Calculated properties

optB88-vdW//rev-vdW-DF2 gives CF<sub>2</sub>C(O)O* on Ir(100) (remark: the same calculation in rev-vdW-DF2 missed its lab check) an energy of formation from H<sub>2</sub>O(g), CH<sub>4</sub>(g), HF(g) and H<sub>2</sub>(g) of 3.47 eV.